Calculated properties

We ran ωB97X-D3(BJ) on the gas-phase ligand exchange ReCl5 + Zn(C2H5)2 → Re(C2H5)Cl4 + Zn(C2H5)Cl and found that its Zn-Cl distance (new bond, second product) is 2.11 Å, its Mayer bond order of the second product's new zinc–chlorine bond is 1.02 and its q$_{Hirshfeld}$(Zn) in product 2 is 0.50 e. We ran r2SCAN on F at the Σ17 (410)[001] symmetric tilt grain boundary in fcc Cu (substituting for Cu 0.8 Å from the boundary plane, one solute atom per 0.79 nm²) (remark: this method missed its lab check) and found that its segregation energy from substitutional solution in bulk copper (negative when the solute is bound) is -1.17 eV. When the reaction Si-N + CH3OH → Si-OCH3 + H-N of one molecule with one Si-N bond in vitreous Si$_{2}$N$_{2}$O (at one 1.72 Å bond picked as typical, with the attacked Si bonded to 4 N, and the leaving N to 3 Si at angles of 118° and 128° to the bond) is calculated with transition-state theory on r²SCAN+rVV10 (remark: not checked against measurements; a learned potential made the glass; other bonds change too; may be several orders of magnitude too high; the attacked bond doesn't fully break; no tunnelling or back reaction), the log10 rate coefficient (s⁻¹, molecule already at the bond, 25 °C) is 3.9 and the decadic logarithm of the rate in s⁻¹, normalised per bond, with the dissolved molecules in equilibrium with 1 bar of gas at 25 °C is -54.4. When the gas-phase dissociation Co(O2CH)2 → Co(O2CH) + O2CH is calculated with CCSD(T)//ωB97X-D3(BJ) (remark: not checked against measurements), the bond dissociation energy D_0 is 5.20 eV. When Sc on Hf's site next to interstitial Cu in monoclinic HfO2 (space group P21/c) (in its lowest form at each charge) is calculated with HSE06 (remark: the supercell may bias an open shell's anisotropy; not checked against measurements), the (+2/+1) charge transition level above the VBM at -1.5% hydrostatic volume change is 0.879 eV, the (+2/+1) charge transition level above the VBM at +1.5% hydrostatic volume change is 0.902 eV, the CTL (+2/+1) referenced to the valence band edge, -2% in-plane biaxial strain on (001) is 0.915 eV, the CTL (+2/+1) referenced to the valence band edge, +2% in-plane biaxial strain on (001) is 0.914 eV, the ε(+2/+1) − E$_{VBM}$ under [100] uniaxial stress at -1% strain is 0.886 eV and the ε(+2/+1) − E$_{VBM}$ under [100] uniaxial stress at +1% strain is 0.882 eV. We ran r²SCAN with semicore states on an In atom (bonded to 6 O at 2.11 to 2.43 Å) in amorphous InZnO_x (In/Zn = 2/1) (defect-free, quenched sample 4) (remark: such values missed their lab check, which had only other elements; a learned potential made the glass) and found that its ¹¹⁵In NQCC (C_Q) is 219 MHz. When a Zn atom (bonded to 4 O; 3.66 Å from the defect) at an O vacancy holding two H (charge +2; as one H on metal and a hydroxyl; the missing O was bonded to 4 Zn; nearest metals Zn at 1.9 Å, Zn at 2.0 Å, Zn at 2.4 Å, Zn at 2.7 Å and Zn at 3.5 Å) in amorphous GaZnO_x (Ga/Zn = 1/5) is calculated with LAK on r²SCAN geometries (remark: such values missed their lab check; a learned potential made the glass; the sign means little, as η is near 1), the nuclear quadrupole coupling constant C_Q of ⁶⁷Zn is 26.5 MHz. We ran PBE0-D3(BJ) on the gas-phase reaction SiF4(thf) → SiF4 + THF (thf: tetrahydrofuran) (remark: not checked against measurements) and found that its bond dissociation energy at 298 K (as an enthalpy) is 21.3 kJ/mol. We ran r²SCAN+rVV10 with HSE06 band edges on H$_{Se}$ in B1 lead selenide (in the growth that favours it most, with chemical potentials relative to the elements of -0.71 eV for H and -1.33 eV for Se) (remark: not checked against measurements) and found that its ΔE$_{f}$(q = +1) with the Fermi energy at the VBM is 1.46 eV and its formation energy with the Fermi level at midgap is 1.82 eV. We ran r²SCAN+rVV10//rev-vdW-DF2 on HCO* → CH* + O* on the Al-terminated D0₂₃ ZrAl$_{3}$(110) surface (remark: the same calculation in rev-vdW-DF2 missed its lab check) and found that its activation energy from the adsorbed reactant is 0.21 eV. We ran HSE06 on an Al$_{Si}$-Y$_{Zr}$ pair in tetragonal zirconium silicate (space group No. 141) (charge -1, spin 1/2, about Cs symmetry, nucleus: Al with 4 O at 1.70 to 1.80 Å, part of the defect, 1.8 Å from the atom with the most spin) (remark: the isotropic part lacks core polarization) and found that its isotropic component of the aluminum-27 hyperfine interaction is -23.1 MHz and its ²⁷Al anisotropic hyperfine constant b (A∥ = a + 2b) is 1.48 MHz. We ran PBE0-D3(BJ)/SMD//B3LYP-D4 on hydrolysis of the silicon-oxygen (Si-O) bond of the SiO$_{2}$ model cluster Si(OSiH$_{3}$)$_{3}$-OH in water, promoted by ethanoic acid (3 further explicit waters, etchant at 1 mol/L, associative path) (remark: this method missed its lab check; the change with temperature is unreliable) and found that its log10 of the Eyring rate constant per bond (s⁻¹) at 80 °C and 1 M etchant is 1.4.